Simulation summary

At the r²SCAN level, Sc5RuCu4 (P4/mmm, no. 123) shows a Bader volume averaged over Sc sites of 11.3 Å³, a Bader volume averaged over Ru sites of 24.0 Å³ and a Bader volume averaged over Cu sites of 22.0 Å³.
According to r²SCAN, Sc2MnGa5 (I4/mmm, no. 139) has a formation energy from the elements of -0.48 eV per atom.
At the r²SCAN level, Tb4GaSbS9 (Aea2) shows a magnitude of CQ(Sb) of 336 MHz and a position of the highest-frequency peak in the antimony NQR spectrum of 94.2 MHz.
At the r²SCAN level, La2RuIr3Si4 (P-4m2, no. 115) shows a C11 of 253 GPa, a C12 of 145 GPa, a C13 of 124 GPa, a C33 of 245 GPa, a C44 of 68.9 GPa and a C66 of 51.0 GPa.
At the r²SCAN with spin–orbit coupling level, MnGa2Se4 (P-42m) shows a MCA constant of -0.11 MJ/m³ and a magnetic anisotropy energy (MAE) of -0.11 meV per magnetic atom.
At the r²SCAN+rVV10 level, C11H12O2S2 (P2_1, no. 4) shows a mh* along b of 2.5 m_0 and a mh* (∥ a) of 32 m_0.
According to r²SCAN, CsOsNbO6 (Imma, no. 74) has a ⟨μ_spin(Os)⟩ including induced moments of 1.98 μB.
According to r²SCAN, La2Ir3AgGe4 (P-4m2, no. 115) has a (ρλ)_max (worst transport axis) of 63.1 ×10⁻¹⁶ Ω m².